Calculated properties

compound & system & theory & remark & result \\
\hline
thermal ALD of Ru on Ru(0001) from [RuCl2(CO)3]2, then NH3 & doses: 10 Pa for 2 s then 100 Pa for 10 s, with 5 s purges & a mean-field microkinetic model on optB88-vdW//rev-vdW-DF2 (worse than guessing on published processes) & this model missed its lab check; depends on steps whose barriers are unknown; the model has no sink for the precursor's carbon, so any that stays limits growth; no growth of Ru; that may be false, as this functional puts deposition too far uphill & net growth per cycle (GPC) of Ru at 100 °C 0.00 atoms/nm²; net growth per cycle (GPC) of Ru at 200 °C 0.00 atoms/nm² \\
RuSi deposition on (110)-oriented, Ru/Si-terminated CsCl-type RuSi by thermal ALD with RuCl4 dosed before SiH4 & doses: 10 Pa for 2 s then 100 Pa for 10 s, with 5 s purges & a mean-field microkinetic model on optB88-vdW//rev-vdW-DF2 (worse than guessing on published processes) & this model missed its lab check; growth from the precursor alone may be false; some by-products' volatility is assumed; self-limited growth, off the film's composition; the amount may depend on the film's assumed reach & net growth per cycle (GPC) of Ru at 300 °C 13 atoms/nm²; net growth per cycle (GPC) of Si at 300 °C 20 atoms/nm² \\